Calculated properties

Mn2AgAl3 (P4/mmm), under uniaxial strain of -3% in the [001] direction by PBEsol → strain-induced change in total energy 1.817 meV per atom, longitudinal stress in uniaxial tension (+) or compression (−) -1.354 GPa
TiPt7 (I4/mmm) by GFN1-xTB (tight binding) → volume per atom 16.8 Å3/atom
ordered In0.5Ga0.5As (Cmmm) by PBEsol+SOC → calculated band-gap energy 0.00 eV [experiment: In0.5Ga0.5As (alloy, F-43m): band gap = 0.75 eV]
Ni2CuSn (Pmmn) by RPA@r²SCAN → energy per atom referenced to the Fm-3m structure -14.85 meV per atom
RbErS2 (R-3m), +2% uniaxial strain along [1-100] by PBEsol → maximum local spin moment 2.750 μB, strain-induced change in total energy -29.20 meV per atom, longitudinal stress in uniaxial tension (+) or compression (−) 1.355 GPa
MgCu2SiTe3S (Pc) by r2SCAN (remark: doubtful) → hole effective mass (harmonic mean over directions) 0.493 mₑ
HfMn2P2 (I4/mmm) by SevenNet-l3i5 (machine-learned potential) (remark: doubtful: it relaxed to a cell whose proportions differ from the given one's by over 8%; without LO-TO splitting) → highest Γ-point phonon frequency 442 cm⁻¹
W2Sn3S6Se4 (P3m1) by TM (remark: doubtful: it includes the strain energy of another functional's geometry) → enthalpy of formation -0.41 eV/atom
MgHg4Se2Te3 (C2/m) by r2SCAN → electronic density of states near the Fermi level (within about 0.2 eV) 0.412 states/eV per atom
Ti3Nb3Pt2 (R32) by WC → electronic density of states near the Fermi level (within about 0.2 eV) 0.660 states/eV per atom
Pt2Al3 (P-3m1), +2.4% uniaxial strain along [0001] by HSE06 → calculated band-gap energy 0.00 eV
ZnSc4As4S (R3m), -1.5% [11-20] uniaxial strain, lateral dimensions fixed by PBEsol → hole effective mass (harmonic mean over directions) 1.832 mₑ, strain-induced change in total energy 1.325 meV per atom, longitudinal stress in uniaxial tension (+) or compression (−) -0.979 GPa
HfTiAsSb (P3m1), ordered, space group P3m1, 38% unlike pairs by HSE06 → electronic density of states near the Fermi level (within about 0.4 eV) 0.351 states/eV per atom
Cd2FeHgTe4 (Pmm2), under uniaxial strain of +1.5% in the [010] direction by HSE06 → volume per atom 34.0 Å3/atom
Y7Ni2TeSe (Imm2), under uniaxial strain of -1% in the [001] direction by HSE06 → strain-induced change in total energy 0.531 meV per atom, longitudinal stress in uniaxial tension (+) or compression (−) -0.705 GPa
In6GaAs7 (R3), at the lattice parameters of In6GaP7 by PBEsol → bulk modulus B0 92 GPa
Ni5In3 (Cmmm), -0.8% biaxial strain in the (010) plane by HSE06 → calculated band-gap energy 0.00 eV
RuPt4Zn (P4/mmm) by PET-OMat-S (machine-learned potential) → enthalpy of formation -0.20 eV/atom
Fe6CoPt2Ni (P4mm), at 2.5 GPa by r2SCAN → lattice parameter along the a axis 2.753 angstrom, unit cell dimension c 16.28 angstrom, density ρ 11.34 g/cc, mean nearest-neighbour (NN) spacing 2.514 angstrom, shortest Ni nearest-neighbour distance 2.441 angstrom, longest Ni–neighbour distance in the first coordination sphere 2.950 angstrom
YGaPbSi (P4/mmm) by HSE06 (remark: without LO-TO splitting) → highest Γ-point phonon frequency 282 cm⁻¹
Cs2NpI6 (Fm-3m) by HSE06 → volume per atom 49.7 Å3/atom
CuIn2Bi (R3m), at a pressure of 1.5 GPa by HSE06 → calculated band-gap energy 0.00 eV
WRh4 (I4/m) by r2SCAN → enthalpy of formation -0.14 eV/atom
Co2NiAl5 (I4mm), under uniaxial strain of +1.2% in the [100] direction by EAM (force field) → volume per atom 12.4 Å3/atom